DFT results

We ran PET-OMat-S (machine-learned potential) on a (100) slab of tetragonal NdNi₂Si₂ in I4/mmm, #139 (slab thickness = 4.0 Å) and found that its E_surf is 1.49 J/m^2.
When a (010) slab of orthorhombic Ti₃MoN₂ in Imm2, #44 (slab thickness = 4.1 Å) is calculated with optB88-vdW (remark: doubtful: it includes the strain energy of another functional's geometry), the E_surf is 2.04 J/m^2.
When a (100) slab of monoclinic NbWSi₄ in C2/m, #12 (slab thickness = 4.0 Å) is calculated with SevenNet-l3i5 (machine-learned potential), the E_surf is 1.25 J/m^2.
When a (11-20) slab of rhombohedral HgCd in R-3m, #166 (slab thickness = 7.1 Å) is calculated with GGA-PBE, the E_surf is 0.30 J/m^2.
We ran r²SCAN on a (11-20) slab of hexagonal CsLiS in P6₃/mmc, #194 (slab thickness = 8.5 Å) and found that its E_surf is 0.33 J/m^2.
When the (010) surface of Al5GaSb6 in Cm (6.6 Å film) is calculated with SevenNet-l3i5 (machine-learned potential), the E_surf is 0.46 J/m^2.
When the (100) surface of O'3-NaNiO2 in C2/m (10.0 Å film) is calculated with vdW-DF-cx (remark: doubtful: it includes the strain energy of another functional's geometry), the E_surf is 1.26 J/m^2.
We ran PET-OMat-S (machine-learned potential) on the (11-20) surface of Fe2Ni2AsP in R-3m (3.7 Å film) and found that its E_surf is 1.34 J/m^2.
We ran GGA-PBE on a (110) slab of tetragonal HfTiN₂ in P4/mmm, #123 (slab thickness = 4.4 Å) (remark: doubtful: it includes the strain energy of another functional's geometry) and found that its E_surf is 1.39 J/m^2.
When a (100) slab of monoclinic AlBP₂ in C2/m, #12 (slab thickness = 11.8 Å) is calculated with GGA-PBEsol, the E_surf is 0.79 J/m^2.
We ran DFT-LDA on a (001) slab of cubic zirconium mononitride (slab thickness = 20.5 Å) (remark: doubtful: it includes the strain energy of another functional's geometry) and found that its E_surf is 1.83 J/m^2.
When the (11-20) surface of δ-WN in P-6m2 (10.0 Å film) is calculated with MACE-MPA-0 (machine-learned potential), the E_surf is 2.25 J/m^2.
When the (11-20) surface of ZnSiSe3 in R3c (9.7 Å film) is calculated with DFT-LDA (remark: doubtful: it includes the strain energy of another functional's geometry), the E_surf is 0.21 J/m^2.
When a (11-20) slab of rhombohedral NaYbS₂ in R-3m, #166 (slab thickness = 5.8 Å) is calculated with r²SCAN, the E_surf is 1.08 J/m^2.
We ran DFT-LDA on a (110) slab of tetragonal Pb₅S₄Se in I4/mmm, #139 (slab thickness = 11.8 Å) (remark: doubtful) and found that its E_surf is 0.24 J/m^2.
When a (110) slab of gallium antimonide (slab thickness = 8.6 Å) is calculated with GGA-PBEsol, the E_surf is 0.56 J/m^2.